Simulation summary

Q: What does HSE give for the F_O–Al_Zr complex in ordered Hf0.5Zr0.5O2 (Pc, No. 7) (alloy with ordered site occupancies, energetically preferred defect structure taken separately for each charge) (remark: not checked against measurements)?
A: The relaxation volume in charge state -2 with the Fermi level at the valence band maximum is 2.8 Å^3, the V_rel (q = -2, E_F = CBM) is -0.7 Å^3, the dE_f/dε_∥ ((001) biaxial strain, tension positive, charge state -2, E_F = E_VBM) is -11 meV/% and the linear coefficient of E_f(ε) for uniaxial stress in the [100] direction, ε > 0 in tension, charge state -2, ε_F at the VBM is 10 meV/%.

Task: estimate the r2SCAN+rVV10 result for a Zr atom (in C2H6NZr; bonded to N, and to 4 O of the surface) of the adsorbed product of the step O-H* + (O)2Zr(NMe2)2* → (O)3Zr(NMe2)* + HNMe2 (earlier: Zr(NMe2)4 binds at O-H and loses NMe2 as HNMe2, then the grafted group loses NMe2 as HNMe2 to another O-H) on hydroxyl-covered monoclinic ZrO2(-111) with a bridging OH density of 4.5 × 10¹⁴ cm⁻² (0.75 nm⁻² coverage) (remark: the product may have lower forms).
Answer: bond distance R(Zr–N) 2.05 Å, shortest adsorbate–surface Zr–O distance 1.90 Å, maximum Zr–O bond distance to the substrate 2.74 Å and height z (z = 0 at the top heavy atom of the adsorbate-free surface) 0.8 Å

Q: What does r²SCAN give for Re on Al's site in wurtzite AlN (P63mc) (net spin 2 μB at charge +2 and 1 μB at charge +1) (remark: from an extrapolated curve; such barriers missed their lab check, and real ones can be far lower)?
A: The classical e⁻ capture barrier (CCD curve crossing, q_initial = +2) is 2.11 eV.

Task: estimate the harmonic transition-state theory on r2SCAN+rVV10//rev-vdW-DF2 result for the reaction C2* → 2 C* on Al/Cu-terminated η2-CuAl(001) (axes b < c < a) (remark: the same calculation in rev-vdW-DF2 missed its lab check on barriers; the surface itself rearranges).
Answer: log10 of the forward rate constant in s⁻¹ at 200 °C -18.1, log10 of the forward rate constant in s⁻¹ at 300 °C -12.7, log10 of the forward rate constant in s⁻¹ at 400 °C -8.9 and log₁₀(k_−1/s⁻¹), reverse step, per site with θ = 1 for each reacting adsorbate, T = 300 °C -2.6

Q: What does RPBE on r2SCAN geometries give for vacancy-assisted W migration in AuAl2 (Fm-3m, No. 225) (replacing aluminum, with an aluminum-site vacancy as its partner)?
A: The magnetic moment of W at the transition state is 1.22 μB.

Q: What does transition-state theory on r2SCAN+rVV10 give for a V monomer on Cu(100) (remark: this method missed its lab check on barriers; the prefactor is assumed, and may be tenfold off)?
A: The adatom-surface atom exchange rate per path at 25 °C is 0.00021 s⁻¹, the adatom-surface atom exchange rate per path at 100 °C is 0.38 s⁻¹, the adatom-surface atom exchange rate per path at 250 °C is 1900 s⁻¹ and the adatom-surface atom exchange rate per path at 400 °C is 220000 s⁻¹.

Q: What does r2SCAN+rVV10 give for K_i in ordered Mg0.5Zn0.5Se (P-4m2, No. 115) (alloy with an ordered atomic arrangement)?
A: The shortest K–Se separation, defect charge 0 is 2.87 Å.

Q: What does HSE06 on r2SCAN geometries give for a Ga atom (bonded to 4 O; 3.50 Å from the defect) at interstitial H (charge -1; as a hydroxyl; nearest metals Ga at 2.2 Å, In at 2.6 Å, Ga at 2.8 Å, Ga at 2.8 Å and Ga at 3.1 Å) in a-InGaO (In:Ga = 1:5) (remark: such values missed their lab check; a learned potential made the glass; metals trap two of the electrons, and in HSE06 such forms are almost never as stable as charge +1; includes a lasting rearrangement of the glass)?
A: The quadrupole interaction constant C_Q of the ⁷¹Ga nucleus is 21.5 MHz.